DFT results

AgInAl₂Te₅ (P1) by HSE → cell volume per atom 32.9 Å^3/atom